Calculated properties

Calculations on Tl2Cd5Se8 (space group I-4m2) with r2SCAN+rVV10 yield a shear modulus of 14 GPa and a Young modulus of 38 GPa.
With r2SCAN meta-GGA, we obtain for VSCl (space group C2/m) a shear modulus of 15 GPa and a Young modulus of 38 GPa.